{"formula": "β-gallium monosulfide", "xc": "r²SCAN+rVV10", "energy barrier for interlayer sliding [meV/Å²]": 1.35, "sliding barrier ΔE_slide (larger value if there are two inequivalent gaps) [meV/Å²]": 1.35}
{"formula": "InZrS3Cl", "sg": "P21/m", "xc": "r²SCAN+rVV10", "energy barrier for interlayer sliding [meV/Å²]": 5.51, "sliding barrier ΔE_slide (larger value if there are two inequivalent gaps) [meV/Å²]": 5.51}